Computed values

orthorhombic BeCd$_{4}$Se$_{3}$Te$_{2}$ (Imm2) / PBEsol / lowest optical phonon at the zone centre (negative if imaginary) 27.69 cm⁻¹